According to a photodiode's simulation (drift-diffusion, with HSE06's gap and AMSET on r2SCAN's bands), monoclinic Li2SnO3 has a photodiode bandwidth of 4.27 GHz, a bandwidth-efficiency product of 4.27 GHz, a saturation current density of 544.5 A/cm² and a quantum efficiency at 193 nm of 100 %. According to DFT-r2SCAN, the (101) surface of Sr3Ga2O6 (I4/mmm) has a surface energy of 0.93 J/m2. At the DFT-r2SCAN level, Nb2VC3 (C2/m) shows a calculated band gap of 0.00 eV. According to r2SCAN+rVV10, In2C4As2N2H16S7 (#15) has a volume of 13.8 Å³/atom. At the r2SCAN, at 300 K with vibrations level, B2 IrAl shows a volume at 300 K with vibrations by r2SCAN of 13.52 Å³ per atom. At the DFT-r2SCAN level, Pr4Re6O19 (#197) (remark: 4f moments left out) shows a largest atomic moment of 0.46 μB, a magnetisation of 0.00 T, a size of the spin polarisation at Fermi level of 0.00 % and a lead of parallel spins over the best other order of -14 meV per magnetic atom. According to r2SCAN, with independent particles, ScZrN2 (P4/mmm) has a film's extinction coefficient k at 248 nm of 1.15 and a film's refractive index n at 248 nm of 2.66. At the r2SCAN, intrinsic part, bands filled at 300 K level, AuInTe2 (#166) shows a spin Hall conductivity in r2SCAN of 41 ħ/e S/cm and a spin Hall conductivity in r2SCAN with the spin along its own flow of 83 ħ/e S/cm.